Computed values

With rVV10, we obtain for ordered Hf0.5Ti0.5NbSe4 (C2/m) a bulk modulus B_0 of 41 GPa.
Calculations on VIn3O4Cl4 (Fmm2) with r2SCAN0 yield a calculated bandgap of 4.50 eV.
Calculations on BeCdHgS3 (P3m1) with DFT (PBEsol) yield a cell length a of 3.874 angstrom, a lattice constant c of 9.770 angstrom, a density of 5.469 g cm⁻³ and an average nearest-neighbor distance of 2.300 angstrom.
With hybrid DFT (HSE06), we obtain for CsOsF6 (R-3) (uniaxial [1-100] strain of +1.5%) a lowest Γ-point phonon frequency excluding acoustic modes (imaginary reported as negative) of 16.95 cm-1.
With N12-SX, we obtain for SrAg2SiSe4 (I-42m) a calculated lowest direct bandgap of 1.746 eV.
Calculations on ordered OsSi0.75Ge0.25 (R3) with DFT (r2SCAN) yield a calculated lowest direct bandgap of 0.615 eV.
Calculations on Cr2InB (P6_3/mmc) with hybrid DFT (HSE06) yield an electronic density of states near the Fermi level (within about 0.2 eV) of 0.404 states/eV per atom, a spin polarization around the Fermi energy of 52.33 % and a highest spin moment of any atom of 2.502 μ_B.
Calculations on Sr2Au3Pb (R-3m) (in the unit cell of Sr2Au3Ge) with PET-OMat-S (machine-learned potential) yield a lowest Γ-point phonon frequency excluding acoustic modes (imaginary reported as negative) of 33.59 cm-1.
With PBEsol on HSE06 bands + spin-orbit coupling, we obtain for GaAl2N3 (P-3m1) a directionally averaged electron mobility at room temperature of 527.3 cm²/Vs, a μ_n (⊥ c, T = 300 K) of 512.5 cm²/Vs, a c-axis electron mobility at room temperature of 556.9 cm²/Vs, a μ_e along the stress axis at room temperature of 512.5 cm²/Vs, an electron mobility μ_e at room temperature averaged over directions normal to the stress axis of 534.7 cm²/Vs and a Tr(μ_h)/3 at room temperature of 32.52 cm²/Vs.
Calculations on Cs2CdSe2 (Ibam) with hybrid DFT (HSE06) yield a density of 4.524 g cm⁻³, an average nearest-neighbor distance of 3.096 angstrom, a cell length a of 7.688 angstrom, a b-axis lattice constant of 14.54 angstrom, a lattice constant c of 7.041 angstrom and a mean separation ⟨d⟩ between selenium and its 2 closest neighbors of 2.699 angstrom.
Calculations on Fr2CdH4 (I4/mmm) with DFT (PBEsol) yield an electron band mass of 0.28 m_e.
With LC-ωPBE, we obtain for Ga2BP3 (Cmc21) (-0.75% uniaxial strain along [010]) a calculated bandgap of 6.24 eV.
With BLYP, we obtain for SrCo2Ge2 (I4/mmm) a mean atomic volume of 19.1 Å³/atom.
Calculations on ordered In0.2Ga0.2Al0.6N (R3m) with DFT (PBEsol) (remark: doubtful) yield an orientationally averaged electronic relative permittivity ε_r,∞ of 5.600 and a directionally averaged long-wavelength refractive index of 2.366.
With DFT (r2SCAN), we obtain for SrAs2 (P21/m) an avg. NN distance at the Sr site (10 neighbors) of 3.318 angstrom.
With DFT (PBEsol), we obtain for Ca2Ge3 (C2/m) a ΔH_f of -0.35 eV atom⁻¹.